Computed values

r2SCAN+rVV10 with HSE06 band edges run on Cd4MgTe5 (space group R3m), H_i finished: (1−/1+) level relative to the valence band maximum = 0.94 eV, (1−/1+) level's depth below the conduction band minimum = 0.85 eV
r2SCAN run on MnDyB4(110) slab (space group Pbam), DyB termination above B (remark: 4f moments left out) finished: sphere-integrated magnetic moment of the topmost manganese atoms = 2.06 μB
r2SCAN with HSE06 band edges run on AlIn2N3 (space group Cmc21), Si_Al, in equilibrium with the phases into which the crystal would decompose (remark: Its formation energy is below zero at every Fermi level, so either the crystal takes up this defect in bulk, or a competing phase that would limit it isn't listed) finished: formation energy at the VBM for charge state +1 = -2.17 eV, formation energy at the VBM for charge state 0 = -0.13 eV
r2SCAN with HSE06 band edges run on RbHfF5 (space group Cmce), interstitial H finished: (1−/1+) level relative to the valence band maximum = 6.27 eV, (1−/1+) level's depth below the conduction band minimum = 2.84 eV
r2SCAN run on Au2PtIrBa8(010) slab (space group P2/m), Ba2Au termination above Ba2Ir finished: vacuum work function = 2.42 eV
r2SCAN+rVV10 run on NbK6As3O (space group P213), V_Nb[0], Nb-rich (remark: ends as As on Nb's site beside a vacancy of As) finished: unrelaxed defect formation energy = 9.17 eV, change in total magnetic moment = 1 μB
r2SCAN run on V6SiSb(100) slab (space group Pm-3), V2Sb termination above V finished: vacuum work function = 4.15 eV
r2SCAN with HSE06 band edges run on ZnMg3O4 (space group Pm-3m), Al_Zn, in the growth that favours it most finished: formation energy (EF = Eg/2) = -0.24 eV
r2SCAN run on L10 PdFe, dilute solid solution of aluminum (remark: it replaces Fe; with a chemical potential of -0.02 eV for the replaced atom) finished: heat of solution with respect to the pure elemental solute = -1.63 eV
r2SCAN run on orthorhombic RuMoP finished: formation energy from the elements = -0.56 eV/atom
r2SCAN with HSE06 band edges run on GaInAg2S4 (space group I-4), Cr_Ga (remark: further charges may be stable) finished: unpaired-electron count n_unp at a net charge of +1 = 2, unpaired-electron count n_unp at a net charge of 0 = 3, unpaired-electron count n_unp at a net charge of -1 = 4
r2SCAN run on IrAgSr2O6(010) slab (space group P-1), O termination above O and O finished: γ_surf = 0.74 J/m^2
r2SCAN run on La3ONS2 (space group C2/m), small hole polaron finished: EST = 0.29 eV, energy level above the valence band maximum = 0.85 eV, structural distortion energy ΔE_dist = 0.56 eV, hopping activation energy Ea = 0.11 eV
r2SCAN+rVV10 run on rock-salt NaBr(110) slab, a half-occupied layer of NaBr termination above NaBr finished: γ_surf = 0.35 J/m^2 [expt.: NaBr (Fm-3m): surface energy 0.178 J/m² ((001) face, extrapolated to 0 K, cleavage or contact angle)]
r2SCAN with HSE06 band edges run on ScLu3O6 (space group R-3), Sc_i finished: (1−/0) level relative to the valence band maximum = 5.79 eV, (1−/0) level's depth below the conduction band minimum = 0.16 eV
r2SCAN with HSE06 band edges run on olivine-type SnMg2S4, Al_Sn finished: emission FWHM at 300 K for electron capture in charge state 0 = 0.48 eV